Simulation summary

LDA run on Pd3Au3InSb (Pm) finished: volume = 16.8 Å³ per atom
SG4 run on MgIrO4 (001) surface (P21/c), 10.0 Å slab finished: work function = 5.52 eV
HISS run on Pd3AuSn, thin (001)-oriented layer, thickness t ≈ 9 Å (ordered-cell indices), Ag substitution at the outermost Sn sites finished: calculated band gap = 0.00 eV
r2SCAN run on LaOBr (lanthanum oxide bromide) (P4/nmm) finished: formation energy = -3.40 eV per atom
HSE06+D3(BJ) run on PVS4 (C2/m), ultrathin sheet, layer count 1 (remark: doubtful) finished: ionization energy = 6.28 eV
r2SCAN run on Cr3W4CN6 (P3m1) finished: formation energy = -0.27 eV per atom
r2SCAN run on Fe6NiGaN2 (Fm-3m) finished: lattice constant a = 7.563 Å
HSEsol run on TaCo8 (101) surface (I4/mmm), 9.6 Å slab finished: density of states within about 0.2 eV of the Fermi level = 0.217 states/eV per atom, spin polarisation near the Fermi level = -3.18 %, largest spin moment on one atom = 2.167 μB
EV93 run on La2PbTiO6 (R3), bismuth replacing lead, 1 out of 4 finished: calculated gap between filled and empty levels = 1.174 eV
HSE06 run on Ba6PtS5 (C2/m), neutral sulfur vacancy defect (site 3 of 3), periodic cell with 36 atoms finished: calculated widest gap near the Fermi level = 2.572 eV, calculated gap between filled and empty levels = 0.453 eV
r2SCAN run on Y6MnSn2, thin (10-10)-oriented layer, thickness ≈ 14 Å, indices referred to the ordered cell finished: work function = 3.13 eV
r2SCAN run on Hf5Ru4Zn (110) surface (P4/mmm), 9.1 Å slab finished: work function = 4.40 eV
SOGGA run on ScHfPt4Al2 (P-6m2), niobium replacing hafnium, 1 out of 4 (remark: doubtful) finished: substitution energy = 1.39 eV
MS-PBEl run on Au2GeSb (R-3m), neutral gold vacancy defect, 28-atom supercell, referenced to the pure elements (remark: doubtful: it includes the strain energy of another functional's geometry) finished: formation energy = 0.32 eV
PBEsol run on Ga3PAs2 (Cmc21) finished: volume = 21.8 Å³ per atom
B3PW91 run on MgMnHfSe4 (Imma) finished: calculated widest gap near the Fermi level = 1.214 eV, calculated gap between filled and empty levels = 1.214 eV, largest spin moment on one atom = 4.458 μB